First-principles data

Formula	System	Method	Result
gaseous MoF5(OH)⁻	doublet, anion of: pentafluoro(hydroxo)molybdenum	ωB97X-D3(BJ)	shortest Mo-F distance (center to ligand) 1.861 Å; longest Mo-F distance (center to ligand) 1.921 Å; Mo-O distance 1.913 Å; smallest F-Mo-F angle 87 degrees; largest F-Mo-F angle 177 degrees; smallest F-Mo-O angle 87 degrees
gaseous MoF5(NiPr2)	-	PBE0-D3(BJ)	shortest Mo-F distance (centre to ligand) 1.849 Å; longest Mo-F distance (centre to ligand) 1.864 Å; Mo-N distance (centre to ligand) 1.909 Å; intrinsic atomic orbital charge on the central Mo 2.17 e; Bader charge on the central Mo 3.09 e